| compound | space group | system | theory | remark | result |
|---|---|---|---|---|---|
| α-magnesium nitride | - | hole carriers | HSE06 + spin-orbit coupling | - | Seebeck coefficient at 600 K and a carrier concentration of 1e+18 cm⁻³ 838 μV K⁻¹; Seebeck coefficient at 600 K and a carrier concentration of 1e+19 cm⁻³ 640 μV K⁻¹; Seebeck coefficient at 600 K and a carrier concentration of 1e+20 cm⁻³ 442 μV K⁻¹; Seebeck coefficient at 600 K and a carrier concentration of 1e+21 cm⁻³ 244 μV K⁻¹ |
| strontium gallium aluminum telluride SrGaAlTe$_4$ | P4/nbm | hole carriers | r2SCAN + spin-orbit coupling | The undoped crystal's own electrons and holes change the coefficient by 10 μV/K or more up to 10¹⁸ per cm³ at 900 K, and the second set's often at heavier doping and lower temperature too. Those values hang on the gap, and on giving electrons and holes the same relaxation time. r2SCAN usually makes a gap too narrow. HSE06 gives these bands a gap of 1.33 eV | Seebeck coefficient at 600 K and a carrier concentration of 1e+18 cm⁻³ 621 μV K⁻¹; Seebeck coefficient at 600 K and a carrier concentration of 1e+19 cm⁻³ 424 μV K⁻¹; Seebeck coefficient at 600 K and a carrier concentration of 1e+20 cm⁻³ 236 μV K⁻¹; Seebeck coefficient at 600 K and a carrier concentration of 1e+21 cm⁻³ 85 μV K⁻¹ |
| elpasolite-type (NH$_4$)$_2$NaGaF$_6$ | - | conduction electrons | HSE06 + spin-orbit coupling | - | Seebeck coefficient at 600 K and a carrier concentration of 1e+18 cm⁻³ -504 μV K⁻¹; Seebeck coefficient at 600 K and a carrier concentration of 1e+19 cm⁻³ -308 μV K⁻¹; Seebeck coefficient at 600 K and a carrier concentration of 1e+20 cm⁻³ -132 μV K⁻¹ |
| Mo$_2$Te$_3$Se | P3m1 | hole carriers | r2SCAN + spin-orbit coupling | The undoped crystal's own electrons and holes change the coefficient by 10 μV/K or more up to 10¹⁸ per cm³ at 600 K and up to 10¹⁹ at 900 K, and the second set's often at heavier doping and lower temperature too. Those values, of which some even have their sign reversed, hang on the gap, and on giving electrons and holes the same relaxation time. r2SCAN usually makes a gap too narrow. HSE06 gives these bands a gap of 0.94 eV | Seebeck coefficient at 600 K and a carrier concentration of 1e+18 cm⁻³ 461 μV K⁻¹; Seebeck coefficient at 600 K and a carrier concentration of 1e+19 cm⁻³ 448 μV K⁻¹; Seebeck coefficient at 600 K and a carrier concentration of 1e+20 cm⁻³ 255 μV K⁻¹; Seebeck coefficient at 600 K and a carrier concentration of 1e+21 cm⁻³ 85 μV K⁻¹ |
| A-type Y2O3 | P-3m1 | holes | HSE06 + spin-orbit coupling | - | Seebeck coefficient at 600 K and a carrier concentration of 1e+18 cm⁻³ 675 μV K⁻¹; Seebeck coefficient at 600 K and a carrier concentration of 1e+19 cm⁻³ 478 μV K⁻¹; Seebeck coefficient at 600 K and a carrier concentration of 1e+20 cm⁻³ 294 μV K⁻¹; Seebeck coefficient at 600 K and a carrier concentration of 1e+21 cm⁻³ 165 μV K⁻¹ |
| Ge3SeS2 | P21/m | electrons | HSE06 + spin-orbit coupling | - | Seebeck coefficient at 600 K and a carrier concentration of 1e+18 cm⁻³ -507 μV K⁻¹; Seebeck coefficient at 600 K and a carrier concentration of 1e+19 cm⁻³ -315 μV K⁻¹; Seebeck coefficient at 600 K and a carrier concentration of 1e+20 cm⁻³ -163 μV K⁻¹; Seebeck coefficient at 600 K and a carrier concentration of 1e+21 cm⁻³ -94 μV K⁻¹ |
| ytterbium cadmium antimonide Yb$_2$CdSb$_2$ | Cmc2$_1$ | hole carriers | r2SCAN + spin-orbit coupling | The undoped crystal's own electrons and holes change the coefficient by 10 μV/K or more up to 10²¹ per cm³ at 300 K, up to 10²¹ at 600 K and up to 10²¹ at 900 K, and the second set's often at heavier doping and lower temperature too. Those values, of which some even have their sign reversed, hang on the overlap, and on giving electrons and holes the same relaxation time. r2SCAN can close a real gap. HSE06 gives these bands no gap; The holes are so heavy that they may hop rather than move in bands, which the calculation assumes | Seebeck coefficient at 600 K and a carrier concentration of 1e+18 cm⁻³ -74 μV K⁻¹; Seebeck coefficient at 600 K and a carrier concentration of 1e+19 cm⁻³ -75 μV K⁻¹; Seebeck coefficient at 600 K and a carrier concentration of 1e+20 cm⁻³ -76 μV K⁻¹; Seebeck coefficient at 600 K and a carrier concentration of 1e+21 cm⁻³ -85 μV K⁻¹ |
| Mg$_6$Ge$_2$Si | Immm | conduction electrons | r2SCAN + spin-orbit coupling | The undoped crystal's own electrons and holes change the coefficient by 10 μV/K or more up to 10¹⁹ per cm³ at 600 K and up to 10¹⁹ at 900 K, and the second set's often at heavier doping and lower temperature too. Those values hang on the gap, and on giving electrons and holes the same relaxation time. r2SCAN usually makes a gap too narrow. HSE06 gives these bands a gap of 0.47 eV | Seebeck coefficient at 600 K and a carrier concentration of 1e+18 cm⁻³ -214 μV K⁻¹; Seebeck coefficient at 600 K and a carrier concentration of 1e+19 cm⁻³ -319 μV K⁻¹; Seebeck coefficient at 600 K and a carrier concentration of 1e+20 cm⁻³ -158 μV K⁻¹; Seebeck coefficient at 600 K and a carrier concentration of 1e+21 cm⁻³ -64 μV K⁻¹ |